TaPb2ScO6 [No. 14], at 6 GPa by DFT (r2SCAN) → ΔH relative to Fm-3m -23.38 meV per atom